First-principles data

At the DFT (PBE) level, ZnIn2Se4 (space group I-4) shows a formation energy per atom of -0.60 eV/atom. At the SevenNet-l3i5 (machine-learned potential) level, SrCaSn2O6 (space group Fm-3m) shows a K_0 of 147 GPa.